DFT results

compound  case  method  remark  log10 A (s⁻¹), reaction from the adsorbed state, 250 °C  log10 of the first-order rate constant for reaction of the adsorbed species, in s⁻¹, at 250 °C
bare (111) face of copper  reaction AlMe3 → AlMe2* + Me* (AlMe3 = trimethylaluminium) at a full inhibitor layer of butanethiol (bound by BuSH → C4H9S* + ½ H2; 6.1 per nm²), less one molecule per cell,, in-plane cell area 1.48 nm², pressure of the gas 10 Pa  transition-state theory on r²SCAN+rVV10  not checked against measurements; from a constrained structure, not a true saddle; the top may be a constrained point on the way into the layer; with estimated vibrations  13.1  8.8